Simulation summary

AuRh2Zr2 (space group P4/mbm), (100)-oriented surface, film 11.0 angstroms in thickness | rev-vdW-DF2 (remark: doubtful: it includes the strain energy of another functional's geometry) | surface formation energy 2.03 J/m²
Ta3W2N5 (space group Amm2), neutral N vacancy (site 3 of 5), 50-atom cell | r2SCAN+SOC | density of states within about 0.4 eV of the Fermi energy 0.301 states/eV per atom
NiPtCoFe (space group I-4m2), (100)-oriented surface, film 7.3 angstroms in thickness | HISS (remark: doubtful: the cells may be in different spin or electronic states, so their differences needn't come from the stated change) | net spin moment 1.68 μ_B/atom
SnMo3S6Se2 (space group P3m1), neutral molybdenum monovacancy (site 3 of 3), 36-atom host supercell | HSE06 hybrid DFT | density of states within about 0.4 eV of the Fermi energy 0.138 states/eV per atom
Sc2N (space group I41/amd), (001) surface, 9.5 Å film | DFT (PBEsol) | density of states within about 0.2 eV of the Fermi energy 0.961 states/eV per atom
InAl4AsP4 (space group Imm2) | r2SCAN meta-GGA | reciprocal of the direction-averaged inverse hole effective mass 0.430 mₑ
Al3Cu3Ni2 (space group P-62m), (10-10)-oriented surface, film 16.8 angstroms in thickness | HSE06 hybrid DFT | work function 4.56 eV
BiCu6AsS8 (space group F-43m) | DFT (PBEsol) | formation energy from the elements -0.23 eV per atom
dinickel silicide (space group P-62m) | HSE06 hybrid DFT | density of states within about 0.2 eV of the Fermi energy 0.203 states/eV per atom
Te6As3P5 (space group Pm) | rev-vdW-DF2 | average distance between As and its 3 nearest neighbours 2.654 angstrom | average distance between P and its 3 nearest neighbours 2.622 angstrom
ZrTl2Se3 (space group P21/m) | r2SCAN meta-GGA | atomic volume 28.9 Å3/atom
copper palladium nitride (space group Pm-3m), platinum-for-palladium substitution, 1 in every 8 substituted | HSE06 hybrid DFT | density of states within about 0.4 eV of the Fermi energy 0.061 states/eV per atom
PbSrSe2 (space group P4/mmm), (110)-oriented surface, film 9.2 angstroms in thickness | HISS+SOC | IP 4.59 eV
LiMnO2 (space group Fddd) | PBEsol+U+SOC | calculated largest gap near E_F 1.977 eV | calculated highest occupied to lowest unoccupied eigenvalue gap 1.977 eV
lithium niobite (LiNbO2), tin-for-niobium substitution, 1 in every 8 substituted | SCAN+rVV10 (remark: doubtful: it includes the strain energy of another functional's geometry) | substitutional energy 6.77 eV
Bi2HgSn2 (space group P4/mbm), (100)-oriented surface, film 12.9 angstroms in thickness | HSE06 hybrid DFT | calculated bandgap 0.00 eV